- Si at the Σ17(410)[001] STGB in fcc Cu, one impurity atom per 0.79 nm²: r2SCAN meta-GGA (remark: not checked against measurements) surface binding energy of the solute relative to a substitutional site in bulk Cu, negative for binding, for the site inherited from the cleaved boundary -0.33 eV
- F at the coincidence interface of Cu(111) with Ta-terminated WC-type TaN(0001), one solute atom per 0.66 nm², matched at 4:3 surface cells, rotated by 30°, TaN strained by -0.6% and -0.6%: r2SCAN meta-GGA (remark: not checked against measurements; an idealized interface, with no sites tried inside the TaN; the two sides sheared, so it depends on the coverage; the host has moments that may be an artifact; the conductor would break within itself first) free-surface segregation energy of a solute from a substitutional site in bulk Cu to the Cu fracture surface (negative if bound) -2.44 eV